DFT results

Q: What does DFT (LDA) give for a (100)-oriented surface of alpha-MoGe2 (9.5 Å film)?
A: The average DOS within approximately ±0.2 eV of the Fermi level is 0.583 states/eV per atom.

Task: estimate the DFT-PBE result for Ge4 Si3 Sn1 (P-43m, cubic).
Answer: incompressibility 64 GPa

Q: What does DFT-PBEsol give for Ag1 Rh1 (P4/mmm, tetragonal)?
A: The magnetic moment per atom is 0.31 μ_B/atom.

Q: What does DFT-PBE give for 1T-PtSe2 (under -2% of biaxial strain in the (0001) plane)?
A: The average DOS within approximately ±0.4 eV of the Fermi level is 0.247 states/eV per atom.

Task: estimate the PBE+D3(BJ) result for Ge1 Sb4 Se8 Sn1 (Cm, monoclinic).
Answer: average interlayer distance d 12.96 Å

Task: estimate the DFT-PBEsol result for a (11-20)-oriented surface of C2 Mo1 Ta1 (P-6m2, hexagonal) (4.4 Å film).
Answer: average DOS within approximately ±0.2 eV of the Fermi level 0.666 states/eV per atom

Task: estimate the DFT-PBEsol result for a (110) film of RuTi (about 9 Å thick, with Al for the outermost Ti).
Answer: average DOS within approximately ±0.2 eV of the Fermi level 0.599 states/eV per atom

Task: estimate the BLYP result for a (10-10) film of CdSe (about 11 Å thick, with Te for the outermost Se).
Answer: ionization potential 4.80 eV

Task: estimate the revPBE result for a (010)-oriented surface of Si1 Ti1 (Cmmm, orthorhombic) (6.2 Å film).
Answer: surface energy 1.08 J/m²

Task: estimate the DFT-PBE result for a (11-20)-oriented surface of hexagonal WN (P-6m2, hexagonal) (8.6 Å film).
Answer: surface energy 1.67 J/m²

Task: estimate the revTPSS result for an As-on-Ge substitution in zinc blende SiGe (12.5% As) (remark: doubtful).
Answer: total spin magnetic moment of the cell 0.003 μB and largest local magnetic moment (spin contribution) 0.000 μB

Task: estimate the DFT-PBE result for a (100)-oriented surface of Fe1 Mn2 Sn1 (Ama2, orthorhombic) (4.3 Å film).
Answer: computed VBM–CBM gap 0.00 eV

Q: What does PW91 give for the (11-20) surface of Pd2BiSb (P-6m2) (6.3 Å film)?
A: The average DOS within approximately ±0.2 eV of the Fermi level is 0.698 states/eV per atom.

Q: What does BLYP give for the (010) surface of MgV2O6 (C2/m) (3.5 Å film)?
A: The ionization potential is 7.05 eV.

Q: What does DFT-PBE give for a (11-20)-oriented surface of B1 In1 P2 (P3m1, trigonal) (3.7 Å film)?
A: The ionization potential is 5.27 eV.

Task: estimate the DFT-PBEsol result for a (110) surface slab of Mg1 O1 (about 10 Å thick, with Zn for the outermost Mg).
Answer: average nearest-neighbor distance 2.061 Å, separation of the outermost nuclei along the surface normal 8.821 Å and substituent–host NN distance in the slab 2.053 Å